{"compound": "low-density a-InGaZnO₄ model with ρ = 4.75 g·cm⁻³", "system": "Zn atom (bonded to 4 O at 1.97 to 2.08 Å), no defects, quench #3", "method": "r²SCAN", "remark": "such values missed their lab check; a learned potential made the glass", "C_Q (e²qQ/h) of ⁶⁷Zn [MHz]": 11.4, "asymmetry parameter η of the electric field gradient tensor": 0.29}